First-principles data

a single Pb adatom on bare AlN(10-10) | r2SCAN+rVV10 | distance to the nearest N atom (at its lowest site) 2.49 Å | height above the clean surface's outermost atom (at its lowest site) 1.97 Å | Bader charge (at its lowest site) 0.21 e | magnitude of its Hirshfeld spin moment (at its lowest site) 0.00 μB
Os_1 on clean TiN(100) | r2SCAN+rVV10 | distance to the nearest N atom (at its lowest site) 1.90 Å | height above the clean surface's outermost atom (at its lowest site) 1.66 Å | Bader charge (at its lowest site) -0.58 e | magnitude of its Hirshfeld spin moment (at its lowest site) 0.00 μB